formula & symmetry & case & functional & remark & result \\
\hline
vitreous La$_{2}$Si$_{2}$O$_{7}$ & - & reaction La-O + H2O → La-OH + H-O of one molecule with one La-O bond, one reaction site selected for a low transition state, bond length 2.75 Å, 8 O on the attacked La, 1 Si and 2 La on the leaving O, angles to that bond at O of 92° and 98° & r²SCAN on r²SCAN+rVV10 geometries & the same calculation in r2SCAN+rVV10 missed its lab check on reaction energies; a learned potential made the glass; other bonds change too; the search is unsure in glasses with a metal; the attacked bond doesn't fully break; the product is barely a minimum & reaction energy relative to the gas-phase molecule and the pristine glass (negative = exothermic) -0.55 eV \\
WSi2 & - & (1 1 -1) surface, C11b structure, unreconstructed, vicinal to (110), second lowest-energy edge termination in PBEsol at midway chemical potentials, whose least coordinated atom is Si with 5 neighbours, stoichiometric & LDA on rescaled PBEsol geometries & not checked against measurements & workfunction 4.8 eV \\
sinoite (Si$_{2}$N$_{2}$O) & - & $\mathrm{Al_{Si}}$, charge 0, spin 1/2, about C1 symmetry, nucleus: N with 3 Si at 1.71 to 1.73 Å, 2.77 Å from the atom with the most spin & r²SCAN on HSE06 geometries & - & C$_{Q}$(¹⁴N) -1.71 MHz; net spin within the atom's Voronoi cell 0.048 electrons \\
MeSO3H adsorbed on β-Si3N4(0001) with 6.0 NH2 and 6.0 NH per nm² & - & molecular adsorption, coverage 0.67 nm⁻² & r²SCAN+rVV10 & at best metastable, as a reacted form is lower in r2SCAN+rVV10 & deformation energy of the surface 0.03 eV; ΔE$_{def}$ of the adsorbate 0.01 eV; adsorbate-surface interaction energy E$_{int}$ at the adsorbed geometry -0.57 eV; non-local dispersion part of the adsorption energy -0.23 eV \\
CCC on the (321) surface of molybdenum & - & - & RPBE//rev-vdW-DF2 & the same calculation in rev-vdW-DF2 missed its lab check & E$_{f}$ (vs. CH$_{4}$(g), H$_{2}$(g)) 4.15 eV \\
Ti$_{3}$AlC(001)–amorphous HfO$_{2}$–Ti$_{3}$AlC(001) junction & - & O atom (bonded to 3 Hf at 1.98 to 2.27 Å; 4.3 Å into the amorphous HfO2 from the electrode's outer plane) in a stack & r²SCAN ΔSCF & atoms' shifts narrowly missed their lab check; one small model of the interface; the stack's own moments are left out; the oxide's binding energies are probably too high & BE(O 1s) from the Fermi level after calibration against a single measured line 531.09 eV \\
gas-phase reaction MoOBr3 + SiH4 → Mo(O)HBr2 + SiH3Br & - & - & ωB97M-V//PBE0-D3(BJ) & not checked against measurements & single-step enthalpy barrier at 298 K from separated reactants 52.4 kJ mol⁻¹; ΔG^‡ at 298 K, 1 bar for one step, referenced to isolated reactants 98 kJ mol⁻¹; ΔG^‡ at 500 K, 1 bar for one step, referenced to isolated reactants 129 kJ mol⁻¹; ΔG^‡ at 700 K, 1 bar for one step, referenced to isolated reactants 160 kJ mol⁻¹ \\
a-InGaZnO (In:Ga:Zn = 5:1:6) & - & 90 O atoms, melt-quench model no. 4, without defects & r2SCAN meta-GGA & not checked against measurements; a learned potential made the glass & average initial-state chemical shift in O 1s binding energy for the 4 atoms coordinated to 2 In and 1 Ga, with respect to the mean over all oxygen atoms -0.05 eV; site-averaged initial-state O 1s core-electron binding energy (CEBE) shift in the 2 In + 1 Ga + 1 Zn coordination environment (10 sites, zero at the mean of all O) 0.36 eV; average initial-state chemical shift in O 1s binding energy for the 7 atoms coordinated to 2 In and 1 Zn, with respect to the mean over all oxygen atoms -0.39 eV; average initial-state chemical shift in O 1s binding energy for the 22 atoms coordinated to 2 In and 2 Zn, with respect to the mean over all oxygen atoms 0.03 eV; initial-state O 1s core-level shift (CLS) from the mean binding energy of all O sites, averaged over the 3 with 3 In nearest neighbours -0.10 eV; average initial-state chemical shift in O 1s binding energy for the 7 atoms coordinated to 3 In and 1 Zn, with respect to the mean over all oxygen atoms -0.10 eV \\
a-SiO$_{2}$ surface with OH coverage of 4.1 nm⁻² & - & etch step (*O)2SiF2 + H2(g) → (*O)SiHF2 + *OH (H2 breaking the Si-O back bond; once the site has reacted with 1 HF), Si center, neighbors before reaction F (1.57 Å), F (1.58 Å), O (1.60 Å) and O (1.61 Å), scission of the 1.61 Å bond, 1.45 nm² cell & HSE06-D3(BJ)//r²SCAN+rVV10 & one patch of a glass that a learned potential made; one site of one small amorphous model; the surface is metastable, as it has a lower form & computed gap between the highest occupied and lowest unoccupied levels of the thin slab before reaction, including surface states 7.42 eV; energy of the highest occupied state of the initial slab, referenced to vacuum -8.96 eV; vacuum-referenced lowest unoccupied eigenvalue of the slab prior to the step -1.55 eV; computed energy gap E$_{g}$ of the thin slab with its surface states at the transition state 7.49 eV; computed thin-slab band gap including surface states with the products adsorbed 7.59 eV \\
gas-phase dissociative electron attachment e⁻ + Si(NMe2)(OMe)3 → Si(NMe2)(OMe)2 + OCH3⁻ & - & - & r²SCAN-D4//ωB97X-D3(BJ) & not checked against measurements & reaction threshold energy from thermochemistry at 0 K 3.49 eV \\
subsurface oxygen occupying an interstitial position in Si-terminated TaSi$_{2}$(10-12) & - & most stable subsurface site at depths of 2.15 to 4.3 Å, 1.0 O per nm² & rev-vdW-DF2 & this method missed its lab check on pure metals & E$_{abs}$(O) relative to gas-phase H$_{2}$O minus H$_{2}$ (negative = energetically favorable) 1.50 eV; energy relative to adsorbed O 3.06 eV \\
c-In$_{2}$O$_{3}$ & - & $\mathrm{Si_{In}}$-$\mathrm{N_{O}}$ pair, charge 0, on the In site with 6 O at 2.13 to 2.23 Å, atom: N with 1 Si at 1.72 Å and 3 In at 2.20 to 2.22 Å, part of the defect & PBEsol ΔSCF on r²SCAN geometries & such values missed their lab check & N 1s XPS chemical shift vs. N on the O site (q = -1) 0.64 eV \\
gas-phase dissociative electron attachment e⁻ + Ni(CO)(PMe3) → Ni(PMe3)⁻ (as loosely held pieces) + CO & - & - & ωB97M-V//ωB97X-D3(BJ) & not checked against measurements; the double hybrid and the other functionals disagree & reaction threshold energy from thermochemistry at 0 K 1.78 eV \\
Ru (0001), bare & - & reaction [C2H5O]* + Hf(OtBu)4 → OtBu* + [C2H5O]Hf(OtBu)3 (Hf(OtBu)4 = tetrakis(tert-butoxo)hafnium) at a full inhibitor layer of ethanol (bound by EtOH → C2H5O* + ½ H2; 5.7 per nm²), surface cell area 1.57 nm², p = 10 Pa & transition-state theory on optB88-vdW//r²SCAN+rVV10 & not checked against measurements; from a constrained structure, not a true saddle; the final products' energy is unknown; with estimated vibrations & log10 of net reaction events per site per second at 150 °C, disregarding competing reactions -37.0; log10 of net reaction events per site per second at 250 °C, disregarding competing reactions -31.0; log10 of net reaction events per site per second at 350 °C, disregarding competing reactions -26.8 \\
magnesium- and tantalum-codoped wurtzite AlN, with 33.3% and 16.7% of cation sites occupied, respectively & - & zero stress, one Al$_{24}$Mg$_{16}$Ta$_{8}$N$_{48}$ SQS supercell, coherent switching path through the planar layered-hexagonal structure & r²SCAN+rVV10 & - & V‡ per cation site 22.43 Å3; c/a (TS) 1.363; computed band-gap energy (at the transition state) 1.9 eV \\
zinc-blende Ge$_{0.5}$Si$_{0.5}$ & - & $\mathrm{Nb_{Ge}}$ & HSE06 hybrid DFT & - & r$_{min}$(Nb–Si), charge state q = +1 2.46 Å; off-centre displacement of the Nb atom at charge +1 0.87 Å; r$_{min}$(Nb–Si), charge state q = 0 2.47 Å; off-centre displacement of the Nb atom at charge 0 0.30 Å; r$_{min}$(Nb–Si), charge state q = -1 2.45 Å; off-centre displacement of the Nb atom at charge -1 0.13 Å \\
transition state of the gas-phase reaction HfCpCl3 + Si(NH2)4 → Hf(NH2)Cl3 + Si(NH2)3(cyclo[CHCHCHCHCH]) & - & singlet path, step 1 of 2; second reactant: a molecular model of an amino group; surface modeled: silicon nitride & ωB97X-D3(BJ) & another of the model's groups binds in the highest saddle, which may lie too low & Hf-C bond length (bond that breaks during the reaction) 2.51 Å; Mayer bond index of the Hf-C bond that the reaction cleaves 0.61; Si-N bond length (bond that breaks during the reaction) 1.88 Å; Mayer bond index of the Si-N bond that the reaction cleaves 0.89; hafnium–nitrogen distance for the bond that the reaction forms 2.24 Å; bond order (Mayer) of the Hf–N bond formed on going from reactants to products 0.63 \\
interstitial oxygen in amorphous gallium zinc oxide (Ga:Zn = 5:1) & - & peroxide dumbbell when relaxed at charge 0, O–Ga 2.00 Å and O–Zn 2.32 Å at one end, O–Ga 1.89/1.93 Å at the other & r2SCAN meta-GGA & a learned potential made the glass; not checked against measurements, and a related check on crystals missed; the RPA puts such levels lower in energy; one site in one model & (2-/0) CTL below the CBM 1.43 eV \\
gaseous FeCpCl(CO)2 & - & name: dicarbonylchloro(cyclopentadienyl)iron & ωB97M-V//ωB97X-D3(BJ) & - & energy of the relaxed cation relative to the cation at the neutral geometry -0.33 eV; E(anion, optimized) − E(anion, neutral geometry) -0.66 eV \\
the gas-phase reaction Hf(CH3)2Cp2 + Si(OH)(CH3)(OSiH3)2 → Hf(OSi(CH3)(OSiH3)2)(CH3)Cp2 + CH4 & - & second reactant: a molecular model of a silanol beside a methyl; surface modeled: a low-k organosilicate & r²SCAN-D4//ωB97X-D3(BJ) & not checked against measurements & 298 K activation enthalpy for the singlet channel measured from the separated-reactant asymptote -3.6 kJ mol⁻¹ \\
4H-SiC & P63mc & Ru on Si's site, 4H polytype, hexagonal (h) Si site, neutral & r2SCAN meta-GGA & - & on-site force constant of Ru along the softest direction 20.6 eV/Å²; intermediate principal value of the onsite force-constant tensor Φ$_{ii}$ of the ruthenium atom 20.6 eV/Å²; largest eigenvalue of the on-site force-constant matrix of Ru 21.2 eV/Å² \\
SrTiO$_{3}$ (perovskite, 8 f.u. cell, 4 Ca in place of Sr) & - & one quasi-random cell, (001) film clamped to the lattice of SrVO3, space group Pm & DFT-LDA & not checked against measurements; for one orientation of the dopants & mean in-plane stress (positive for tension) -4.0 GPa; applied in-plane strain ε$_{∥}$ (biaxial, tensile > 0) -1.21 % \\
perovskite-structured SrTiO$_{3}$ & - & C2/m phase, (111) film, biaxial strain of -3% & HSE06 on r²SCAN+rVV10 geometries & not checked against measurements & computed band-gap energy 3.5 eV \\
amorphous In-Ga-Zn oxide (In:Ga:Zn = 2:2:1) & - & O atom (neighbours Ga at 1.82 Å (which has 4 O), Ga at 2.06 Å (5 O), Zn at 2.06 Å (4 O), In at 2.25 Å (6 O)), defect-free, quenched sample 7 & r²SCAN ΔSCF & not checked against measurements; a learned potential made the glass & XPS chemical shift ΔE$_{b}$ of the O 1s level relative to its mean in the defect-free film 0.34 eV \\